Simulation summary

According to DFT (PBE), Ba2SrTi3O9 in Cmmm (remark: doubtful: it includes the strain energy of another functional's geometry) has a formation energy per atom of -3.09 eV/atom.
According to PET-OMAD-S (machine-learned potential), Ge2SbInTe5 in P3m1 (remark: doubtful: it includes the strain energy of another functional's geometry) has a formation energy per atom of -0.15 eV/atom.